Simulation summary

With DFT-PBEsol, we obtain for hexagonal W<sub>3</sub>BaSe<sub>3</sub> in P6<sub>3</sub>/m an E<sub>form</sub> of -0.63 eV/atom. With TM, we obtain for MnCrAl2B2 in C2/m (remark: doubtful: it includes the strain energy of another functional's geometry) an E<sub>form</sub> of -0.37 eV/atom. Calculations on monoclinic TaHfSSe<sub>3</sub> in Pm with DFT (LDA) (remark: doubtful: it includes the strain energy of another functional's geometry) yield an E<sub>form</sub> of -1.14 eV/atom. Calculations on monoclinic Bi<sub>4</sub>Ti in C2/c with hybrid DFT (HSE06) (remark: doubtful: it includes the strain energy of another functional's geometry) yield an E<sub>form</sub> of -0.04 eV/atom. Calculations on tetragonal BiTi in P4/nmm with PET-MAD-S 1.6 (machine-learned potential) (remark: doubtful: it includes the strain energy of another functional's geometry) yield an E<sub>form</sub> of -0.18 eV/atom. With hybrid DFT (HSE06), we obtain for monoclinic ordered CsRbTe<sub>0.5</sub>S<sub>0.5</sub>Se<sub>2</sub> in Cm an E<sub>form</sub> of -0.90 eV/atom. With DFT-PBEsol, we obtain for orthorhombic Sn<sub>4</sub>In<sub>2</sub>NiSc<sub>2</sub> in Cmmm an E<sub>form</sub> of -0.43 eV/atom. With DFT-PBEsol, we obtain for monoclinic Co<sub>3</sub>RbO<sub>6</sub> in C2/m an E<sub>form</sub> of -1.27 eV/atom. With MS2, we obtain for Al2SiS in I-42d an E<sub>form</sub> of -0.47 eV/atom. Calculations on trigonal CrTa<sub>2</sub>S<sub>6</sub> in P-31m with rev-vdW-DF2 yield an E<sub>form</sub> of -1.05 eV/atom. Calculations on orthorhombic Pd<sub>2</sub>PtHf in Cmcm with r2SCAN+SOC (remark: doubtful: it includes the strain energy of another functional's geometry) yield an E<sub>form</sub> of -0.96 eV/atom. With hybrid DFT (HSE06), we obtain for tetragonal Ti<sub>2</sub>Zr<sub>5</sub>N<sub>7</sub> in I4/mmm an E<sub>form</sub> of -1.79 eV/atom. Calculations on monoclinic Rh<sub>3</sub>NiTa<sub>2</sub> in C2 with DFT (LDA) (remark: doubtful: it includes the strain energy of another functional's geometry) yield an E<sub>form</sub> of -0.38 eV/atom. Calculations on monoclinic Zn<sub>3</sub>Pd<sub>2</sub>Sr<sub>2</sub> in C2/m with DFT (LDA) (remark: doubtful: it includes the strain energy of another functional's geometry) yield an E<sub>form</sub> of -0.47 eV/atom. With DFT (r2SCAN), we obtain for SrCaPtAu in F-43m an E<sub>form</sub> of -0.83 eV/atom. Calculations on Hf8Sn in I4/mmm with OFR2 (remark: doubtful: it includes the strain energy of another functional's geometry) yield an E<sub>form</sub> of -0.11 eV/atom. Calculations on orthorhombic Zn<sub>2</sub>Ni<sub>3</sub>La in Cmcm with DFT (r2SCAN) yield an E<sub>form</sub> of -0.27 eV/atom. Calculations on triclinic ordered Al<sub>0.1</sub>In<sub>0.3</sub>Ga<sub>0.6</sub>P in P1 with MACE-MPA-0+D3(BJ) (machine-learned potential) yield an E<sub>form</sub> of -0.34 eV/atom. With r2SCAN+rVV10, we obtain for Ru3CuNiAl5 in Pm (remark: doubtful: it includes the strain energy of another functional's geometry) an E<sub>form</sub> of -0.69 eV/atom. With N12, we obtain for tetragonal ordered LaAl<sub>0.75</sub>In<sub>0.25</sub>O in I4mm an E<sub>form</sub> of -1.94 eV/atom. In experiments on TiZnO3 (R-3), the formation enthalpy is -309.1 kcal/mol (298 K). With DFT (r2SCAN), we obtain for ecandrewsite (TiZnO<sub>3</sub>) an E<sub>form</sub> of -2.66 eV/atom. With r2SCAN+D3(BJ)-ATM, we obtain for tetragonal PdLaGe<sub>2</sub>Si in I4mm an E<sub>form</sub> of -0.74 eV/atom. With DFT (r2SCAN), we obtain for tetragonal AuRb<sub>4</sub>KO<sub>2</sub>Te in P4/mmm an E<sub>form</sub> of -1.18 eV/atom. With optB86b-vdW, we obtain for orthorhombic AlCr<sub>5</sub> in Cmmm (remark: doubtful: it includes the strain energy of another functional's geometry) an E<sub>form</sub> of 0.02 eV/atom.